First-principles data

Formula  Symmetry  System  Method  Remark  Result
PbSiO4  P21, #4  -  DFT-r2SCAN  doubtful  hole effective mass (harmonic mean over directions) 6.364 mₑ
Mg2TiGeO6  R3  at 10 GPa  DFT-r2SCAN  -  hole effective mass (harmonic mean over directions) 1.559 mₑ
ordered Cd0.25Zn0.75S  P3m1, #156  -2.4% uniaxial strain along [1-100]  DFT-r2SCAN  -  hole effective mass (harmonic mean over directions) 0.554 mₑ; ΔE vs. the undeformed cell 2.995 meV per atom; stress along the uniaxial loading direction (positive for tension) -1.883 GPa
Mg3PSb  P3m1, #156  -  GLLB-SC  -  hole effective mass (harmonic mean over directions) 0.333 mₑ
In2AlP2Sb  Imm2, #44  +2% uniaxial strain along [001]  DFT-PBEsol  doubtful: the gap is so narrow that the bands may be inverted  hole effective mass (harmonic mean over directions) 0.075 mₑ
NaAs  P212121  at 3 GPa  DFT (LDA)  -  hole effective mass (harmonic mean over directions) 0.575 mₑ
Bi3SbS3Te3  R3m  -  PBE+D3(BJ)  doubtful: the k-points may have missed a band edge, or a crossing of bands  hole effective mass (harmonic mean over directions) 0.372 mₑ
NbFeP  F-43m  -  r²SCAN+rVV10  -  hole effective mass (harmonic mean over directions) 0.864 mₑ
InScAl2O6  Imm2, #44  -  DFT-PBEsol  doubtful  hole effective mass (harmonic mean over directions) 1.371 mₑ
ordered Cd0.25Mg0.25Zn0.5Se  P-42m, #111  +2.4% biaxial strain in the (110) plane  SCAN  -  hole effective mass (harmonic mean over directions) 0.323 mₑ
ordered K0.5Rb0.5YCdAs2  Cm, #8  +3% biaxial strain in the (001) plane  DFT-PBEsol  -  hole effective mass (harmonic mean over directions) 0.326 mₑ; ΔE vs. the undeformed cell 10.54 meV per atom; mean biaxial stress (tension positive) 2.079 GPa
BaSnTi2O6  P4/mmm, #123  -  PBE+U  doubtful  hole effective mass (harmonic mean over directions) 0.837 mₑ
SnPbBr4  P2/m  +3.6% shear strain between [010] and [001]  rVV10  -  hole effective mass (harmonic mean over directions) 0.878 mₑ
TiSiC2  P63mc, #186  -  DFT-PBEsol  doubtful  hole effective mass (harmonic mean over directions) 1.552 mₑ
ordered Mg0.25Hg0.25Zn0.5Te  P-4m2, #115  -2.25% uniaxial strain along [100]  DFT-PBEsol  -  hole effective mass (harmonic mean over directions) 0.154 mₑ
ordered MoS0.25Se0.25Te1.5  Pm, #6  -1.5% uniaxial strain along [010]  rev-vdW-DF2  -  hole effective mass (harmonic mean over directions) 2.591 mₑ; ΔE vs. the undeformed cell 2.370 meV per atom; stress along the uniaxial loading direction (positive for tension) -2.087 GPa
Cs2CdZnO3  Pc  +3% biaxial strain in the (100) plane, other dimensions held  DFT-PBEsol  doubtful  hole effective mass (harmonic mean over directions) 1.864 mₑ
alpha-AlH3  -  +2% uniaxial strain along [0001]  DFT-PBEsol  -  hole effective mass (harmonic mean over directions) 1.052 mₑ; ΔE vs. the undeformed cell 0.904 meV per atom; stress along the uniaxial loading direction (positive for tension) 2.325 GPa
cubic BaTiO3  Pm-3m  -  DFT (LDA)  doubtful: the differences between the cells may be largely numerical noise or rounding  hole effective mass (harmonic mean over directions) 1.076 mₑ
Zn2SSe  P3m1  -  DFT-r2SCAN  -  hole effective mass (harmonic mean over directions) 0.405 mₑ
KAlSiO4  P31c, #159  -  rSCAN  doubtful  hole effective mass (harmonic mean over directions) 1.892 mₑ
HfGeO4  P-421m, #113  -  DFT-r2SCAN  -  hole effective mass (harmonic mean over directions) 1.991 mₑ; Voigt–Reuss–Hill shear modulus 122.8 GPa; E_Hill 313.1 GPa; elastic stiffness constant C11 302.5 GPa; elastic stiffness constant C12 185.3 GPa
ordered W0.5Mo0.5S2  P-6m2, #187  -  optB88-vdW  -  hole effective mass (harmonic mean over directions) 0.671 mₑ
NaCrO2  C2/m, #12  +1.5% uniaxial strain along [001]  DFT-PBEsol  -  hole effective mass (harmonic mean over directions) 2.337 mₑ; maximum spin magnetic moment on a single atom 2.680 Bohr magnetons; ΔE vs. the undeformed cell 1.157 meV per atom; stress along the uniaxial loading direction (positive for tension) 2.704 GPa